DFT results

bare Si0.5Ge0.5(100), with buckled dimers (p(2×2)), etch step CCl4(g) → CCl2 (near the surface, with no covalent bond to it) + Cl (on 1 Ge) + Cl (on 1 Si) (CCl4 breaking its C-Cl bond), computational cell spanning 1.22 nm² in the surface plane
functional: r²SCAN+rVV10
remark: one random arrangement of the alloy
ZPE correction to E_ads (before reaction): -0.01 eV
zero-point vibrational energy (ZPVE) contribution to the reaction energy from isolated reactants to product: -0.04 eV

aqueous Zr(OH)₃-OZr(OH)₃ + HF + H₃O⁺ reaction (Zr–O cleavage, ZrO₂ cluster model), microsolvated by 3 additional H2O, c(preassociated etchant) = 1 mol/L, entering ligand first adds to the metal center
functional: ωB97M-V/SMD//B3LYP-D4
remark: this method missed its lab check; the change with temperature is unreliable; the metal has fewer neighbors than in many solids, so may react far more easily than its film; the metal may hold too few waters; ωB97M-V's barriers on metals are below measured ones; forms with a further bridge, which can be much lower, were left out
Gibbs energy of activation at 80 °C taken as the largest increase from the reactants or any preceding minimum: 49.9 kJ mol⁻¹
lg(k/s⁻¹) per bond from Eyring theory at 80 °C and c(preassociated etchant) = 1 mol/L: 5.5